PBEsol on rescaled r²SCAN geometries predicts that cleavage fracture on (111) planes in hafnium nitride (HfN) [Fm-3m, cubic] (cleaved with a step, in-plane cell dimensions 3.20 × 5.54 Å) (remark: not checked against measurements; may be of another magnetic state) has a relaxed work of separation (both faces together, for the lowest structure found in r2SCAN) of 5.68 J/m².
RPBE on rescaled r²SCAN geometries gives cleavage on the (111) plane of IrAl [Pm-3m] (with a stepped cut in a cell of 4.23 × 7.33 Å) (remark: not checked against measurements; may be of another magnetic state) a relaxed work of separation (both faces together, for the lowest structure found in r2SCAN) of 4.07 J/m².
r2SCAN meta-GGA gives cleavage fracture on (210) planes in titanium carbide (TiC) [Fm-3m, cubic] (cleavage across an interplanar gap of 0.97 Å, exposing Ti and C atoms on each side) (remark: not checked against measurements; may depend on the slab's thickness) a relaxed work of separation (both faces together, in the 1×1 cell) of 5.67 J/m².
r²SCAN+rVV10 on rescaled PBEsol geometries predicts that (0001) cleavage through a layer of substitutional Cr on Co sites in Co [P6<sub>3</sub>/mmc, hexagonal] (4.78 Cr atoms/nm² (1 per 4 primitive surface cells), charge-neutral supercell, cleaved between atomic layers 1.98 Å apart) (remark: not checked against measurements) has a relaxed work of separation (both faces together) of 4.99 J/m².
r²SCAN+rVV10 on r²SCAN geometries predicts that cleavage on the (100) plane of HfO2 [P42/nmc] (tetragonal structure, cut between atomic planes 1.79 Å apart, with Hf and O outermost on both sides) (remark: not checked against measurements; may depend on the slab's thickness) has a relaxed work of separation (both faces together, in the 1×1 cell) of 3.55 J/m².
HSE06 on r²SCAN geometries predicts that cleavage fracture on (100) planes in cadmium selenide (CdSe) [F-43m, cubic] (cleaved with a step, in-plane cell dimensions 6.13 × 6.13 Å) (remark: not checked against measurements; may depend on the slab's thickness) has a relaxed work of separation (both faces together, for the lowest structure found in r2SCAN) of 0.868 J/m².
r²SCAN+rVV10 on r²SCAN geometries predicts that (111) cleavage through a layer of substitutional S on Cu sites in Cu [Fm-3m, cubic] (1 S per primitive in-plane unit cell (planar density 18.09 × 10¹⁴ cm⁻²), electrically neutral cell, fracture plane between layers originally 2.06 Å apart) (remark: not checked against measurements) has a relaxed work of separation (both faces together) of 1.443 J/m².
PBEsol on rescaled r²SCAN geometries gives cleavage on the (110) plane of SrF2 [Fm-3m] (fluorite-type structure, cut between atomic planes 2.05 Å apart, with Sr and F outermost on both sides) (remark: not checked against measurements) a relaxed work of separation (both faces together, in the 1×1 cell) of 1.162 J/m², a rigid work of separation (both faces together, unrelaxed) of 1.347 J/m² and a peak traction (in rigid separation, estimated at r2SCAN's peak opening) of 9.33 GPa.
r²SCAN+rVV10 on r²SCAN geometries predicts that cleavage on the (10-10) plane of SiO2 [P3121] (α-quartz structure, a corrugated cut whose sides interlock by 1.15 Å, with O outermost on both sides, reconstructed in a cell of 7.31 × 7.31 Å at 96°) (remark: not checked against measurements; the slab may have begun to change phase, so it may depend on the thickness; may depend on the slab's thickness) has a relaxed work of separation (both faces together, for the lowest structure found in r2SCAN) of 2.06 J/m².
HSE06 on r²SCAN geometries gives cleavage fracture on (311) planes in cerium oxide (CeO<sub>2</sub>) [Fm-3m, cubic] (fluorite structure, cleaved between atomic layers 0.82 Å apart, both surfaces O-terminated) (remark: not checked against measurements; the clean faces are a reconstruction, which may need heat to form) a relaxed work of separation (both faces together, in the 1×1 cell) of 2.51 J/m².
RPBE on rescaled r²SCAN geometries predicts that cleavage on the (0001) plane of MoP [P-6m2] (WC-type structure, cut between atomic planes 1.59 Å apart, with P outermost on one side and Mo on the other, reconstructed in a cell of 6.47 × 6.47 Å at 60°) (remark: not checked against measurements) has a relaxed work of separation (both faces together, for the lowest structure found in r2SCAN) of 4.12 J/m².
RPBE on rescaled r²SCAN geometries predicts that cleavage fracture on (001) planes in ruthenium oxide (RuO<sub>2</sub>) [P4<sub>2</sub>/mnm, tetragonal] (rutile structure, cleaved between atomic layers 1.55 Å apart, both surfaces terminated by Ru and O) (remark: not checked against measurements) has a relaxed work of separation (both faces together, in the 1×1 cell) of 2.63 J/m².
PBEsol on rescaled r²SCAN geometries predicts that cleavage on the (111) plane of Pb [Fm-3m] (cut between atomic planes 2.88 Å apart) (remark: not checked against measurements) has a relaxed work of separation (both faces together, in the 1×1 cell) of 0.741 J/m², a rigid work of separation (both faces together, unrelaxed) of 0.782 J/m² and a peak traction (in rigid separation, estimated at r2SCAN's peak opening) of 5.01 GPa.
r²SCAN+rVV10 on r²SCAN geometries predicts that (100) cleavage through a layer of substitutional Se on Mo sites in Mo [Im-3m, cubic] (2.52 Se atoms/nm² (1 per 4 primitive surface cells), charge-neutral supercell, cleaved between atomic layers 1.58 Å apart) (remark: not checked against measurements; r2SCAN probably overstates the clean faces' magnetism) has a relaxed work of separation (both faces together) of 6.17 J/m².
PBEsol on rescaled r²SCAN geometries predicts that cleavage fracture on (011) planes in platinum silicide (PtSi) [Pnma, orthorhombic] (isostructural with MnP, b axis shortest and c longest, split between layers 1.03 Å apart to give two silicon-terminated surfaces) (remark: not checked against measurements; in r2SCAN the structure is unstable, or nearly so, even before it's strained) has a relaxed work of separation (both faces together, in the 1×1 cell) of 2.70 J/m², a rigid work of separation (both faces together, unrelaxed) of 3.06 J/m² and a peak traction (in rigid separation, estimated at r2SCAN's peak opening) of 24.2 GPa.
HSE06 on r²SCAN geometries predicts that cleavage on the (10-11) plane of Al2O3 [R-3c] (corundum-type structure, with a stepped cut in a cell of 5.13 × 8.46 Å at 95°) (remark: not checked against measurements) has a relaxed work of separation (both faces together, for the lowest structure found in r2SCAN) of 4.19 J/m².